Task: estimate the r²SCAN result for La₃Pd₂In₉ [No. 71].
Answer: Pd–In nearest-neighbor distance 2.78 angstrom, In–In nearest-neighbor distance 2.86 angstrom, La–Pd nearest-neighbor distance 3.36 angstrom and La–In nearest-neighbor distance 3.41 angstrom

Q: What does r²SCAN give for Na₂SnSiO₄(CO₃) [No. 11]?
A: The C–O nearest-neighbor distance is 1.24 angstrom, the Si–O nearest-neighbor distance is 1.62 angstrom, the Sn–O nearest-neighbor distance is 2.02 angstrom and the Na–O nearest-neighbor distance is 2.25 angstrom.

Task: estimate the r2SCAN+rVV10 result for C₈H₁₆FeN₄Na₂O₄S₂ [No. 14].
Answer: O–H nearest-neighbor distance 0.98 angstrom, C–H nearest-neighbor distance 1.09 angstrom, C–N nearest-neighbor distance 1.17 angstrom, O–S nearest-neighbor distance 1.49 angstrom, Fe–C nearest-neighbor distance 1.89 angstrom and Na–O nearest-neighbor distance 2.27 angstrom

Q: What does r2SCAN+rVV10 give for Cs₄InCl₅ [No. 79]?
A: The In–Cl nearest-neighbor distance is 2.66 angstrom and the Cs–Cl nearest-neighbor distance is 3.41 angstrom.